Simulation summary

DFT-PBEsol predicts that SrPdH6 in R-3m has an E_form of -0.33 eV atom⁻¹.
DFT-PBEsol gives Sc2ZnSnO6 in R3 an E_form of -2.60 eV atom⁻¹.
SCAN predicts that Ba2Te3S in P1 (remark: doubtful: it includes the strain energy of another functional's geometry) has an E_form of -1.42 eV atom⁻¹.
SG4 gives SrThI6 in R-3 an E_form of -1.46 eV atom⁻¹.
PET-MAD-S 1.6 (machine-learned potential) predicts that Ta2WMo in P4mm has an E_form of -0.09 eV atom⁻¹.
PET-OMat-S (machine-learned potential) predicts that Ti5Ag3 in P-4m2 has an E_form of 0.05 eV atom⁻¹.
DFT-PBEsol gives MgZnSi2Sb4 in I-4 an E_form of 0.03 eV atom⁻¹.
DFT-r2SCAN predicts that BaK2SnS2Se2 in C2 has an E_form of -1.36 eV atom⁻¹.
DFT-HSE06 gives Ti2NbGe2Si4 in C222 an E_form of -0.52 eV atom⁻¹.
DFT-r2SCAN predicts that ScMgPt2Al in I-4m2 has an E_form of -0.93 eV atom⁻¹.
TM gives Sn3S2Te in P-3m1 (remark: doubtful: it includes the strain energy of another functional's geometry) an E_form of -0.41 eV atom⁻¹.
RPA@r2SCAN predicts that Na2TiF6 in P-31m has an E_form of -3.32 eV atom⁻¹.
vdW-DF-cx predicts that NbNi6Ge in P-6m2 (remark: doubtful: it includes the strain energy of another functional's geometry) has an E_form of -0.22 eV atom⁻¹.
optB88-vdW gives Sr2Pb4Te5S in C2/m an E_form of -0.96 eV atom⁻¹.
MACE-MPA-0 (machine-learned potential) predicts that Y4Sn3Ge in Cm has an E_form of -0.79 eV atom⁻¹.
DFT (LDA) predicts that Ti3Ir2PtAl3 in P-62m has an E_form of -0.90 eV atom⁻¹.
SevenNet-l3i5 (machine-learned potential) gives Mg2Cd2Zn2SeS5 in P1 an E_form of -0.93 eV atom⁻¹.
SevenNet-0 (machine-learned potential) predicts that BeCu2SnSeS3 in P1 has an E_form of -0.50 eV atom⁻¹.
DFT-r2SCAN gives Au2SiSb in R-3m an E_form of 0.09 eV atom⁻¹.
MACE-MPA-0 (machine-learned potential) predicts that Pb3Sn2Se2Te3 in R3m has an E_form of -0.43 eV atom⁻¹.
rVV10 gives Sn3STe5 in P3m1 an E_form of -0.14 eV atom⁻¹.
AM05 gives MnCr2Te4 in P-1 (remark: doubtful: it includes the strain energy of another functional's geometry) an E_form of -0.08 eV atom⁻¹.
DFT-r2SCAN predicts that NaHgSbTe4 in I-4 has an E_form of -0.23 eV atom⁻¹.
DFT (LDA) gives Mg3ZnS4 in P-43m an E_form of -1.35 eV atom⁻¹.